First-principles data

We ran r2SCAN on a film with its surfaces parallel to the (100) planes of WP (about 9 Å thick, with Sb for the outermost P) and found that its N(E) within ~0.2 eV of EF is 0.565 states/eV per atom.